Ca2Pt3Ga4Ge (space group P-4m2) / r2SCAN / product of resistivity and electron mean free path along the least favourable axis 41.6 ×10⁻¹⁶ Ω m²
Cs₂LiFeBr₆ (space group Fm3̄m, #225) / r2SCAN+U+rVV10 / heat of formation -1.48 eV atom⁻¹